Calculated properties

ZrNi2Si2 (I4/mmm, no. 139)
functional: r2SCAN+SOC + Boltzmann transport
remark: the same calculation in r2SCAN missed its lab check
phonon-limited electrical resistivity along a at 295 K: 15.9 μΩ cm
electron-phonon resistivity at 295 K along [001]: 8.65 μΩ cm
phonon-limited electrical resistivity at 295 K, averaged over directions: 12.4 μΩ cm

layered hexagonal Zn0.67Mg0.33O doped with 16.7 cat% Be, held flat, zero pressure, one Zn24Mg16Be8O48 SQS
functional: PBEsol
remark: not checked against measurements
energy difference from the wurtzite phase, E − E_wurtzite: 104.7 meV per formula unit

two-atom system of uncharged Fe and Y in free space, putative electronic ground state
functional: scalar-relativistic r2SCAN
E(HOMO) at a distance of 0.25 Å: -3.57 eV
E(HOMO) at a distance of 0.3 Å: -4.36 eV
E(HOMO) at a distance of 0.35 Å: -5.22 eV
E(HOMO) at a distance of 0.4 Å: -4.97 eV
E(HOMO) at a distance of 0.45 Å: -4.95 eV
E(HOMO) at a distance of 0.5 Å: -3.94 eV

tungsten carbide (P-6m2, no. 187), random distribution of S on the C sublattice, c = 2.9/100 per lattice site, or 6% relative to C sites only, static ions, directional average
functional: r2SCAN + Kubo-Greenwood on PBEsol geometries
remark: not checked against measurements; over 15% unsure, as the sampled cells differ; the extrapolation to zero broadening is over 20% unsure; the cells have too few levels near the Fermi level for a sure extrapolation
residual (zero-temperature) resistivity: 32.1 μΩ cm
specific residual resistivity of the defects ρ0/c: 11 μΩ cm per % of sites

reaction NH2* + O* → NH* + OH* on Si-terminated Mo3Si(110)
functional: harmonic transition-state theory on r2SCAN+rVV10//rev-vdW-DF2
remark: the same calculation in rev-vdW-DF2 missed its lab check on barriers; a lower minimum lies just before the saddle
base-10 logarithm of the per-site forward rate constant in s⁻¹ at 200 °C and unit coverages: 6.9
base-10 logarithm of the per-site forward rate constant in s⁻¹ at 300 °C and unit coverages: 8.0
base-10 logarithm of the per-site forward rate constant in s⁻¹ at 400 °C and unit coverages: 8.8

W(110), with half a layer of O in threefold hollows (2×1), full inhibitor layer of (dimethylamino)trimethylsilane (bound by SiMe3(NMe2) → SiC3H9* + C2H6N*), 1.70 nm² cell, 1.2 molecules per nm²
functional: r2SCAN+rVV10
remark: this method missed its lab check on layers' densities and losses; sensitive to the site
average reaction energy per molecule: -1.83 eV
re-adsorption reaction energy of the least strongly bound molecule: -1.70 eV

a-Si3N4 with 4.3 NH2/nm² and 4.3 NH/nm², reaction NH2* + APTES → C9H22NO3Si* + NH3 (APTES = (3-aminopropyl)triethoxysilane), 1.16 nm² surface unit cell, gas-phase pressure of 10 Pa
functional: transition-state theory on optB88-vdW//r2SCAN+rVV10
remark: r2SCAN+rVV10 missed its lab check on sticking probabilities; crowded by its periodic images; its edge-sharing tetrahedra may be unusually reactive; one patch of a glass that a learned potential made; the slab has a lower form; with estimated vibrations
base-10 logarithm of the per-site net rate in s⁻¹ at 150 °C, assuming no competing reactions: -5.0
base-10 logarithm of the per-site net rate in s⁻¹ at 250 °C, assuming no competing reactions: -4.0
base-10 logarithm of the per-site net rate in s⁻¹ at 350 °C, assuming no competing reactions: -3.8
base-10 logarithm of the per-site net rate in s⁻¹ at 450 °C, assuming no competing reactions: -3.7

free-standing (110) slab of monoclinic (P21/c) HfO2 with 8 cation layers, 3 added O (peroxo) per side per 38 Å² cell
functional: LDA on r2SCAN+rVV10 geometries
remark: not checked against measurements
surface energy σ (mean of both faces, relative to the crystal and free O2 at 0 K): 1.8 J/m²
energy with respect to the bulk monoclinic (P21/c) phase and isolated O2 at 0 K: 545.2 meV per cation
energy change on O2 uptake by the bare film to form peroxide, per oxygen atom added (negative if favored): 0.099 eV
magnitude of the vacuum-level step across the film: 0.01 eV

bond scission in CH2NH2* to give CH2* and NH2* on ZrSi2(021) with Si termination (axis convention c < a < b)
functional: RPBE//rev-vdW-DF2
activation energy (Ea) relative to the adsorbed reactant state: 1.69 eV

Al(CH3)3_ads + MoI4_ads → Al(CH3)3I_ads + MoI3_ads over Mo(110)
functional: harmonic transition-state theory on rev-vdW-DF2
remark: this method missed its lab check on barriers; an adsorbate has partly split; a pose with a barely broken bond is lower; a bond is so stretched that an adsorbate may be little more than its pieces; close to its periodic image, so may depend on the cell's size; a lower minimum than the products' lies just after the saddle; only an estimate, as no saddle converged; a reactant or product has no intact minimum
log10 of the site-normalized backward rate constant in s⁻¹ at unit coverages, 300 °C: 13.1

free sheet of graphene, one impact of a neutral 25 eV Ar atom, incidence ⊥ surface, two top-layer C atoms 1.10 and 1.11 Å off the incident axis, slab T = 0 K, depth from the top host atom (+ below, − above)
functional: r2SCAN molecular dynamics
remark: one trajectory, not a mean
potential energy gained by the system at time 1.2 fs: -0.02 eV
potential energy gained by the system at time 7.1 fs: 0.38 eV
potential energy gained by the system at time 13.2 fs: 3.32 eV
potential energy gained by the system at time 20.2 fs: 12.17 eV
potential energy gained by the system at time 22 fs: 13.87 eV
potential energy gained by the system at time 48.9 fs: 12.41 eV

Cs3Cu8Se6 (C2/m), r2SCAN structure, axes b < c < a
functional: PBEsol + Boltzmann transport with a constant mean free path
remark: the same calculation in r2SCAN missed its lab check; the mean Hall coefficient's sign depends on the scattering that is assumed; so anisotropic that a polycrystal's value can lie far from the mean
apparent carrier concentration from the magnitude of the mean Hall coefficient at 295 K: 1.60 ×10²² cm⁻³
Hall mobility per nm of mean free path at 295 K: 0.678 cm2/V·s

wurtzite gallium nitride (P63mc, no. 186), Ti in an interstitial position, charge +3, spin 1/2, about Cs symmetry, nucleus: Ga with 4 N at 1.93 to 2.05 Å, 4.2 Å from the atom with the most spin, mean of 2 alike
functional: DD-PBE0 on HSE06 geometries
remark: the isotropic part lacks core polarization
gallium-69 contact hyperfine constant: -4.52 MHz
anisotropic part (A∥ − a_iso)/2 of the ⁶⁹Ga hyperfine interaction: -0.44 MHz

alpha-quartz silica (P3221, no. 154), Y-for-Si substitution, spin-polarized, total moment 2 μB at charge state +1 and 1 μB at charge state 0
functional: DD-r2SCAN
remark: it has rearranged away from the named sites; the same atoms are lower as another defect; such values missed their lab check
vertical transition energy for radiative electron capture, initial charge state +1: 5.72 eV
E_opt (vertical), electron photoionization to the conduction band from charge 0: 9.50 eV
vertical emission energy for radiative hole capture at charge state 0: 1.08 eV
vertical valence-band-to-defect transition energy, initial charge +1: 4.86 eV

reaction cyclo[C(CH2CH3)CH2CH2CHCH]* → EtCpH* + H* on Ni/Si-terminated NiSi(111), EtCpH: 1-ethylcyclopentadiene
functional: optB88-vdW//rev-vdW-DF2
remark: the same calculation in rev-vdW-DF2 missed its lab check
activation energy (Ea) relative to the adsorbed reactant state: 1.37 eV

gas-phase dissociative ionization e⁻ + CoCp(CO)(PH3) → Co(CO)(PH3)⁺ + Cp + 2 e⁻
functional: ωB97M-V//ωB97X-D3(BJ)
remark: not checked against measurements
thermochemical threshold Eth(0 K): 9.12 eV

Ge dangling bond backed by two Si and one Ge near the interface of SiO2 on relaxed Si0.25Ge0.75(001), z = 1.4 Å into Si0.25Ge0.75, with z = 0 at interface 1
functional: HSE06
remark: one site in one model
M_tot (spin) for charge state 0: 1 Bohr magnetons
shortest bond length of the Ge atom, to Si, charge state 0: 2.375 angstrom
IAO charge on the germanium atom (q = 0): -0.05 e
largest atomic Hirshfeld spin population, on Ge, charge state 0: 0.53 Bohr magnetons

bare W(110) vs. a-HfO2 (6.7 OH/nm²), initial uptake of tetrakis(dimethylamido)hafnium after the inhibitor (diethylamino)trimethylsilane (100 Pa; a layer with a one-molecule gap in each cell wherever it stays), precursor pressure of 10 Pa
functional: transition-state theory on optB88-vdW//r2SCAN+rVV10 (no better than guessing on published processes)
remark: r2SCAN+rVV10 missed its lab check on sticking probabilities; first steps on ideal surfaces, not a film's selectivity; one patch of a glass that a learned potential made; this approach missed its lab check on selectivity; uptake on W(110) may be too high
log10 of the W(110)/HfO2 uptake rate ratio at 150 °C: 0.0

threefold-coordinated N with a dangling bond (bonded to three Ga) near SiO2/Al0.25Ga0.75N interfaces on polar Al0.25Ga0.75N faces, 0.9 Å into the Al0.25Ga0.75N from interface 2, the N face, (000-1), of Al0.25Ga0.75N against SiO2, total charge 0, reaction: N• + H2 → N-H + H
functional: LC-ωPBE
remark: one path at one site in one model; a route with other bond changes is lower; a higher saddle may be missing; not checked against measurements
ETS relative to neutral DB + H2(g): 1.15 eV

Mo(CO)6 adsorbed on the Si-terminated (10-11) surface of hexagonal MoSi2
functional: detailed balance with unit sticking on rev-vdW-DF2
remark: this method missed its lab check on binding energies
log10(k_des/s⁻¹) at 200 °C: 12.8
log10(k_des/s⁻¹) at 300 °C: 13.3
log10(k_des/s⁻¹) at 400 °C: 13.7

the gas-phase dissociative electron attachment e⁻ + CHClBrI → CHClBr + I⁻
functional: B2GP-PLYP-D3(BJ)//ωB97X-D3(BJ)
remark: not checked against measurements
thermochemical threshold Eth(0 K): -1.03 eV

electron-induced heterolytic cleavage CBr2I2 → CBrI2⁺ + Br⁻ in the gas phase
functional: CCSD(T)//ωB97X-D3(BJ)
remark: not checked against measurements
thermochemical threshold Eth(0 K): 6.49 eV

single O2 molecule in an interstitial position in amorphous 1:5 Ga-Zn oxide, mean of sites neighboring voids, εF at the CBM, chemical potential set by O2 gas
functional: HSE06 (relaxed in HSE06)
remark: a learned potential made the glass; not checked against measurements, and a related check on crystals missed; without dispersion
ΔEf (charge 0): 0.85 eV
ΔEf (charge -1): -0.11 eV
ΔEf (charge -2): -0.80 eV

a-InGaZnO4 obtained at a quenching rate of 270 K ps⁻¹, Ga atom (bonded to 5 O; 3.64 Å from the defect) at interstitial H (charge +1; as a hydroxyl; nearest metals Ga at 2.3 Å, Ga at 2.5 Å, In at 3.2 Å, Ga at 3.4 Å and In at 3.5 Å)
functional: LAK on r2SCAN geometries
remark: such values missed their lab check; a learned potential made the glass; includes a lasting rearrangement of the glass
⁷¹Ga quadrupolar coupling constant C_Q: 9.4 MHz

AlN (wurtzite), Yb content 4.17% of cation sites, stress-free, Al46Yb2N48 SQS supercell, one configuration, monodomain
functional: PBEsol
remark: the same calculation in r2SCAN+rVV10 missed its lab check
piezoelectric strain constant d33: 7.1 pm/V
piezoelectric strain constant d31: -2.9 pm/V
piezoelectric strain constant d15: -3.3 pm/V
piezoelectric strain coefficient d33,f of a laterally clamped film, along c: 5.06 pm/V

halite-type Al0.67Sc0.33N with boron replacing 2.08% of the host cations, zero pressure, one Al31Sc16BN48 SQS
functional: r2SCAN
remark: not checked against measurements
a lattice parameter: 4.223 angstrom

dinickel silicide (Pnma, no. 62), V_Si–F complex, F adjacent to 10 Ni
functional: RPBE on rescaled r2SCAN geometries
remark: not checked against measurements
binding energy of interstitial fluorine to the vacancy excluding ZPE (positive for attraction): 1.87 eV
energy released when the vacancy captures an interstitial F atom (positive if exothermic, with r²SCAN zero-point correction): 1.91 eV

the reaction TaCl5* + AlH2* → TaCl4* + AlH2Cl* on Al-terminated Al3Ta(110)
functional: harmonic transition-state theory on r2SCAN+rVV10//rev-vdW-DF2
remark: the same calculation in rev-vdW-DF2 missed its lab check on barriers
base-10 logarithm of the per-site forward rate constant in s⁻¹ at 200 °C and unit coverages: 12.0
base-10 logarithm of the per-site forward rate constant in s⁻¹ at 300 °C and unit coverages: 12.0
base-10 logarithm of the per-site forward rate constant in s⁻¹ at 400 °C and unit coverages: 12.1

Mo(110)/m-HfO2(010)/Mo(110) stack with an interstitial N, d = 1.4 Å from the electrode's outermost plane, interface 1, 9.4×10¹³ cm^-2
functional: PBEsol
remark: one site in one model; not checked against measurements
defect formation energy at the electrode Fermi level, referenced to N2 molecules: -2.85 eV

two-atom system of uncharged Ni and Ba in free space, vs. Ecm, classical scattering on the repulsive part of V(r), lowest state found
functional: scalar-relativistic ωB97M-V
remark: not checked against measurements
diffusion cross-section Q⁽¹⁾ at E = 100 eV: 4.18 Å²
diffusion cross-section Q⁽¹⁾ at E = 300 eV: 2.74 Å²
diffusion cross-section Q⁽¹⁾ at E = 1000 eV: 1.56 Å²
diffusion cross-section Q⁽¹⁾ at E = 3000 eV: 0.830 Å²

amorphous oxide with a metal composition of In:Ga:Zn = 1:3:6, O atom (neighbours Ga at 1.83 Å (which has 4 O), Zn at 2.05 Å (4 O), Zn at 2.20 Å (4 O), In at 2.24 Å (5 O); 3.28 Å from the defect) at an O vacancy (charge +2; the missing O was bonded to 1 Ga and 3 Zn; nearest metals Zn at 2.1 Å, Zn at 2.4 Å, Ga at 2.5 Å, Ga at 2.9 Å and Zn at 3.2 Å)
functional: r2SCAN with half a core hole
remark: such values missed their lab check; a learned potential made the glass; the structure isn't a minimum in HSE06; includes a lasting rearrangement of the glass
change in oxygen K-edge X-ray absorption onset energy from that of the same atom without the defect: 0.06 eV
change in oxygen K-edge X-ray absorption centroid energy from that of the same atom without the defect: -0.10 eV

the reaction Al(C2H5)F2* → Al(C2H5)F* + F* on Al/Ir-terminated IrAl(110)
functional: RPBE//rev-vdW-DF2
remark: this method puts whole depositions too far uphill
energy change of the surface reaction, each species adsorbed on its own: 0.61 eV